Task: estimate the HISS result for a Si dangling bond (backed by three O) near the interface of SiO2 on the polar faces of 4H-SiC (4.6 Å into the amorphous SiO2 from interface 1, the Si face, (0001), of 4H-SiC against SiO2, total charge 0, reaction: Si-H + NH3 → Si-NH2 + H2) (remark: one path at one site in one model; an end point may not be fully relaxed; more than one step, with one saddle converged; not checked against measurements).
Answer: transition-state energy relative to the isolated neutral passivated site and gas-phase NH3 2.23 eV